With DFT-PBEsol, we obtain for orthorhombic Hg3MgSeTe3 in Amm2, No. 38 a bulk modulus of 42 GPa.